Computed values

PBEsol predicts that Ta₂Mo₂CN₃ in No. 156 has a density of states within about 0.4 eV of the Fermi level of 0.314 states/eV per atom.
PBEsol predicts that a (010)-oriented slab of PtAg₃ (about 8 Å thick ({110} on the underlying cubic axes)) has a work function of 4.62 eV.